tetragonal ordered PbS0.2Te0.8 (I4/mmm, No. 139) by PBE -> atomic volume 33.9 A^3/atom
MgZn3O4 (Amm2), -0.8% uniaxial strain along [010] by PBEsol -> energy difference ΔE with respect to the unstrained lattice 0.300 meV/atom, uniaxial normal stress (compression negative) -0.915 GPa
hexagonal WNbS4 (P-6m2, No. 187) by rVV10 -> atomic volume 19.3 A^3/atom
monoclinic ordered Sn0.25Ge0.75S (Cm, No. 8) by LDA -> atomic volume 20.2 A^3/atom
rhombohedral BiRh2Zr2Sb (R3m, No. 160), +1.5% uniaxial strain along [0001] by PBE -> atomic volume 21.8 A^3/atom
L12 Ni3Fe (Pm-3m) by PBEsol -> Debye temperature from elastic constants 523.8 K [observed: Ni3Fe (phase not stated): Debye temperature 400 K (calorimetric, approximate value, specific heat)]
CaPbSn2O6 (Pmm2), on the lattice of CaPbZr2O6 by HSE06 -> calculated lowest direct bandgap 2.977 eV
monoclinic Pt3ZrSi4 (Pm, No. 6), +1.5% biaxial strain in the (001) plane by PBEsol -> density of states N(E) averaged over approximately EF ± 0.2 eV 0.511 states/eV per atom, energy difference ΔE with respect to the unstrained lattice 2.949 meV/atom, direction-averaged in-plane stress σip (positive for tension) 1.885 GPa
trigonal Zn5CdO6 (P3m1, No. 156), +1% biaxial strain in the (0001) plane, other dimensions held by PBE -> energy difference ΔE with respect to the unstrained lattice 1.852 meV/atom, direction-averaged in-plane stress σip (positive for tension) 2.506 GPa
orthorhombic In2Sc2YN5 (Cmcm, No. 63) by PBE -> mh* (harmonic average over directions) 0.362 m0
orthorhombic NbBiK2O6 (Pmm2, No. 25) by PBEsol -> minimum optical phonon frequency ω_min at the Γ point (imaginary modes negative) -171.2 cm⁻¹
tetragonal Re2AuCuO8 (I-4, No. 82) by LDA -> calculated lowest direct bandgap 0.690 eV
TiVO4 (R-3m), on the lattice of TiZrO4 by BLYP -> calculated energy gap 0.00 eV
GaAl6N7 (R3m), at 5 GPa by PBE+D3 -> electron effective mass m* 0.38 m0
orthorhombic CuMgP (Pnma, No. 62), -1% biaxial strain in the (100) plane by WC -> calculated energy gap 0.00 eV
trigonal Mg4S2SeTe (P3m1, No. 156) by PBEsol -> mh* (harmonic average over directions) 0.474 m0